BaO4 (No. 14) / r²SCAN / magnetization M 0.4 Bohr magnetons per atom
tetragonal Ruddlesden-Popper Hf2O7Sr3 (No. 139) / r²SCAN / ratio of bulk to shear moduli (K/G) 1.69 / compressional wave velocity 6.16 km/s / shear sound velocity 3.54 km/s / average sound speed v_avg 3.93 km/s / ΘD 478 K / amorphous limit of the lattice thermal conductivity 1.2 W/(m K)